Computed values

rev-vdW-DF2 predicts that the elementary step Al(CH3CH(CH3)O)(CH3)* → Al(CH3)* + CH3CH(CH3)O* over γ-TiAl(110) with Al termination (remark: this method missed its lab check) has an activation barrier relative to the adsorbed reactant of 0.52 eV.
r2SCAN+rVV10 predicts that ZrO2:Sr (3.12 cat%) in the monoclinic P21/c phase with compensating V_O on 1.56% of sites (clamped to the polar phase's (111) plane at +2% biaxial strain, in its own lowest orientation, one quasi-random Zr31SrO63 cell) (remark: not checked against measurements) has a relative energy with respect to the ferroelectric Pca2_1 film of -6.1 meV per formula unit.
ωB97M-V/SMD//B3LYP-D4 gives the reaction of HF with SiH2F2 in water to give SiHF3 and H2 (undissociated molecules at 1 mol/L in pure water, no explicit solvent) (remark: checked against only a few measurements; the continuum hydrates HF too weakly) a ΔG at 25 °C of -117.3 kJ mol⁻¹ and a ΔE_rxn (electronic) of -113.6 kJ mol⁻¹.
PBEsol + Boltzmann transport with a constant mean free path gives B2 ScCd (Pm-3m) (r2SCAN structure) (remark: the same calculation in r2SCAN missed its lab check) an ordinary R_H at 295 K (low-field limit, negative if electron-like) of 1.36 ×10⁻¹⁰ m³/C.
HSE06 ΔSCF predicts that an O atom (bonded to 4 Al at 1.78 to 2.15 Å; 2.4 Å from the defect's centre; 4.9 Å into the amorphous Al2O3 from the interface at the Ga face (0001) of Al0.25Ga0.75N) at an O vacancy (charge 0; 3.9 Å into the amorphous Al2O3 from the interface at the N face (000-1) of Al0.25Ga0.75N) in a stack of Al2O3 on (0001)-oriented Al0.25Ga0.75N (remark: atoms' shifts narrowly missed their lab check; one small model of the interface; the glass has partly ordered) has a XPS binding-energy shift of O 1s from the same atom's defect-free value of -0.21 eV.
PBE0-D3(BJ)//ωB97X-D3(BJ) predicts that the dissociative attachment of a free electron to AsFBr (gas phase, products AsBr⁻ and F) (remark: not checked against measurements) has a minimum energy thermochemically required for the reaction at 0 K of 2.91 eV.
LAK on r2SCAN geometries predicts that an In atom (bonded to 5 O; 3.59 Å from the defect) at an O vacancy (charge +2; the missing O was bonded to 2 In and 1 Ga; nearest metals In at 2.0 Å, In at 2.2 Å, Ga at 2.3 Å, In at 3.6 Å and Zn at 3.8 Å) in amorphous In-Ga-Zn oxide (In:Ga:Zn = 10:1:1) (remark: such values missed their lab check, which had only other elements; a learned potential made the glass; includes a lasting rearrangement of the glass) has a C_Q(¹¹⁵In) of -119 MHz.
hybrid DFT (HSE06) predicts that Zr-site Re (Re_Zr) in polar orthorhombic zirconia has a nearest-neighbour Re–O distance, charge state 0 of 1.98 Å, a Δr(Re) from the lattice site, q = 0 of 0.29 Å, a nearest-neighbour Re–O distance, charge state -1 of 2.02 Å, a Δr(Re) from the lattice site, q = -1 of 0.43 Å, a nearest-neighbour Re–O distance, charge state -3 of 2.05 Å and a Δr(Re) from the lattice site, q = -3 of 0.72 Å.
r2SCAN+rVV10 gives dichlorobis(cyclopentadienyl)hafnium adsorbed on a full inhibitor layer of acetylacetone (enol) (bound by Hacac + OH* → C5H7O2* + H2O; 3.3 per nm²), less one molecule per cell, on amorphous HfO2 surface with an OH density of 6.7 nm⁻² (1.19 nm² cell) (remark: not checked against measurements; one patch of a glass that a learned potential made) a molecular ΔE_ads (negative for binding) of -0.68 eV.
RPBE//rev-vdW-DF2 gives loss of one I from SiI2OC(CH3)(CHC(CH3)(O))* to form SiIOC(CH3)(CHC(CH3)(O))* and I* on Si-terminated CoSi2(111) an activation barrier relative to the adsorbed reactant of 0.09 eV.
DD-PBE0 on HSE06 geometries gives Cl on O's site next to a vacancy of Al in alpha-Al2O3 (R-3c) (charge +1, spin 1/2, about C1 symmetry, nucleus: Al with 6 O at 1.81 to 2.01 Å, 1.92 Å from the atom with the most spin) (remark: the ground state is unsure) a quadrupole coupling constant C_Q(²⁷Al) of -4.81 MHz and a net spin within the atom's Voronoi cell of -0.006 electrons.
r2SCAN+rVV10 predicts that a gain peak (mostly the antisymmetric N-H stretch of NH2 bonded to Hf and N) in the infrared difference spectrum (after less before, reacting groups only, field normal to the surface, 20 cm-1 line width) of the step O-HfCl3* + N2H4 → O-HfCl2(NHNH2)* + HCl (earlier: HfCl4 binds at O-H and loses Cl as HCl) on α-cristobalite SiO2(101) with a single-silanol density of 4.9 nm⁻² (1.6 nm² cell) (remark: not checked against measurements; the product may have lower forms) has an infrared intensity per cell of a single line as high as the gain peak of 4.9 km/mol.
r2SCAN+rVV10 gives a cluster of 3 Ta atoms on the bare GaN(10-10) surface (unreacted with the surface) (remark: this method missed its lab check; rests on an intact structure that is metastable against reacting with the surface; the flat form isn't level) an energy of the heaped or upright form less the flat-lying form of 2.07 eV.
ωB97M-V//ωB97X-D3(BJ) predicts that the gas-phase dissociation CoCp(N2)⁻ → CoCp⁻ + N2 (remark: not checked against measurements; spin-contaminated; a structure keeps a stray imaginary mode) has an energy change on dissociation at 0 K of 0.58 eV.
harmonic transition-state theory on RPBE//rev-vdW-DF2 gives CH3CNHCH2* → CH3CNHCH* + H* on Ir(111) a log10 of the forward rate coefficient in s⁻¹ at 200 °C of 7.5, a log10 of the forward rate coefficient in s⁻¹ at 300 °C of 8.4, a log10 of the forward rate coefficient in s⁻¹ at 400 °C of 9.0 and a log10 of the reverse reaction rate per site in s⁻¹ at unit coverages and 300 °C of 6.6.
PBEsol + a Boltzmann size-effect model gives tetragonal YCo2B2 (I4/mmm) (averaged over orientations, single crystal with fully diffuse surfaces) (remark: not checked against measurements; its bulk resistivity comes from a calculation that missed its lab check) an electrical resistivity as a 5 nm thin film at 295 K of 26.7 uOhm cm, an electrical resistivity as a 10 nm thin film at 295 K of 19.6 uOhm cm, an electrical resistivity as a 20 nm thin film at 295 K of 15.7 uOhm cm and an electrical resistivity as a 50 nm thin film at 295 K of 13.4 uOhm cm.